Simulation summary

compound & case & method & remark & bond dissociation energy at 0 K [eV] \\
\hline
the gas-phase dissociation Y(NH2)(NEtMe)2 → Y(NEtMe)2 + NH2 & - & B2GP-PLYP-D3(BJ)//ωB97X-D3(BJ) & not checked against measurements & 4.16 \\
gas-phase dissociation MoEtCl4 → MoCl4 + C2H5 & - & CCSD(T)//ωB97X-D3(BJ) & not checked against measurements; some of this molecule's thresholds have a large triples correction & 1.07 \\
gas-phase dissociation YCl3(NCMe) → YCl3 + MeCN & NCMe: acetonitrile & CCSD(T)//ωB97X-D3(BJ) & not checked against measurements & 1.37 \\
gas-phase dissociation CoCp(CO)(py) → CoCp(CO) + pyridine & py: pyridine & ωB97M-V//ωB97X-D3(BJ) & not checked against measurements; the double hybrid and the other functionals disagree; a ground state's spin is unsure & 0.64 \\
the gas-phase dissociation TeCl(OSiMe3) → TeCl + OSiMe3 & - & ωB97M-V//ωB97X-D3(BJ) & not checked against measurements & 2.79 \\
gas-phase Mn(NH2)(CO)3 fragmentation yielding Mn(CO)3 and NH2 & - & B2GP-PLYP-D3(BJ)//ωB97X-D3(BJ) & not checked against measurements; the double hybrid and the other functionals disagree; spin-contaminated & 4.28 \\
gas-phase dissociation YCp2(SH) → YCp2 + SH & - & B2GP-PLYP-D3(BJ)//ωB97X-D3(BJ) & not checked against measurements & 4.34 \\
gas-phase dissociation WCl5(NHtBu) → WCl4(NHtBu) + Cl & - & ωB97M-V//ωB97X-D3(BJ) & not checked against measurements & 1.76 \\
dissociation of gaseous CHF$_{2}$CF$_{2}$CHF$_{2}$ into CHF$_{2}$CF$_{2}$ and CHF$_{2}$ & parent molecule: 1,1,2,2,3,3-hexafluoropropane & CCSD(T)//ωB97X-D3(BJ) & not checked against measurements & 4.01 \\
gas-phase dissociation LaEt2(OH) → LaEt(OH) + C2H5 & - & B2GP-PLYP-D3(BJ)//ωB97X-D3(BJ) & not checked against measurements & 2.51 \\
gas-phase dissociation SeH(NEt2) → Se(NEt2) + H & - & CCSD(T)//ωB97X-D3(BJ) & not checked against measurements & 2.73 \\
gas-phase dissociation CrO2Et2 → CrO2Et + C2H5 & - & CCSD(T)//ωB97X-D3(BJ) & not checked against measurements; some of this molecule's thresholds have a large triples correction & 2.11 \\
dissociation of gaseous Cr(CO)$_{4}$(N$_{2}$) into Cr(CO)$_{4}$ and N$_{2}$ & - & ωB97M-V//ωB97X-D3(BJ) & not checked against measurements & 0.80 \\
gas-phase dissociation LaEt2(NH2) → LaEt(NH2) + C2H5 & - & r2SCAN-D4//ωB97X-D3(BJ) & not checked against measurements & 2.37 \\
gas-phase dissociation SbH2(NHtBu) → SbH(NHtBu) + H & - & B2GP-PLYP-D3(BJ)//ωB97X-D3(BJ) & not checked against measurements & 2.56 \\
gas-phase dissociation YEt2(OH) → YEt(OH) + C2H5 & - & B2GP-PLYP-D3(BJ)//ωB97X-D3(BJ) & not checked against measurements & 2.62 \\
gas-phase bond fission of AsH$_{2}$(NiPr$_{2}$) yielding AsH(NiPr$_{2}$) + H & - & CCSD(T)//ωB97X-D3(BJ) & not checked against measurements & 2.77 \\
dissociation of gaseous C$_{2}$F$_{5}$CH=CH$_{2}$ into CH$_{2}$CHCF$_{2}$CF$_{2}$ and F & parent molecule: 3,3,4,4,4-pentafluoro-1-butene & CCSD(T)//ωB97X-D3(BJ) & not checked against measurements & 5.39 \\
gas-phase dissociation ZrCl$_{3}$(hmds) → ZrCl$_{3}$ + hmds & hmds: bis(trimethylsilyl)amido & ωB97M-V//ωB97X-D3(BJ) & not checked against measurements & 4.63 \\
the gas-phase dissociation Cr(CO)5(SMe2) → Cr(CO)4(SMe2) + CO & - & PBE0-D3(BJ)//ωB97X-D3(BJ) & not checked against measurements & 1.68 \\
gas-phase dissociation Cr(CO)4(CNMe) → Cr(CO)3(CNMe) + CO & CNMe: methyl isocyanide & PBE0-D3(BJ)//ωB97X-D3(BJ) & not checked against measurements & 1.79 \\
gas-phase dissociation MnCp(CO)(PH3) → MnCp(CO) + PH3 & - & PBE0-D3(BJ)//ωB97X-D3(BJ) & not checked against measurements; a ground state's spin is unsure & 0.60 \\
gas-phase dissociation Pt(C2Me2)(CO)2 → Pt(CO)2 + MeC≡CMe & C2Me2: 2-butyne & PBE0-D3(BJ)//ωB97X-D3(BJ) & not checked against measurements & 1.39 \\
gas-phase dissociation InMe3(SMe2) → InMe2(SMe2) + CH3 & - & CCSD(T)//ωB97X-D3(BJ) & not checked against measurements & 2.82 \\
dissociation of gaseous NbF$_{5}$(AsH$_{3}$) into NbF$_{5}$ and AsH$_{3}$ & - & CCSD(T)//ωB97X-D3(BJ) & not checked against measurements & 0.39 \\
gas-phase dissociation TeH(NHtBu) → TeH + NHtBu & - & r2SCAN-D4//ωB97X-D3(BJ) & not checked against measurements & 1.76 \\
gas-phase dissociation MnEt(CO)4 → MnEt(CO)3 + CO & - & B2GP-PLYP-D3(BJ)//ωB97X-D3(BJ) & not checked against measurements & 1.79 \\
gas-phase dissociation GaCl2(hmds) → GaCl(hmds) + Cl & hmds: bis(trimethylsilyl)amido & ωB97M-V//ωB97X-D3(BJ) & not checked against measurements & 4.32 \\
gas-phase dissociation Ti(OtBu)4 → Ti(OtBu)3 + OtBu & - & B2GP-PLYP-D3(BJ)//ωB97X-D3(BJ) & not checked against measurements & 4.45 \\
gas-phase dissociation Ti(OMe)4(OMe2) → Ti(OMe)3(OMe2) + OCH3 & - & PBE0-D3(BJ)//ωB97X-D3(BJ) & not checked against measurements & 3.73 \\
the gas-phase dissociation TePhCl → TePh + Cl & - & CCSD(T)//ωB97X-D3(BJ) & not checked against measurements & 2.56 \\
the gas-phase dissociation W(O)Et4 → W(O)Et3 + C2H5 & - & ωB97M-V//ωB97X-D3(BJ) & not checked against measurements & 1.74 \\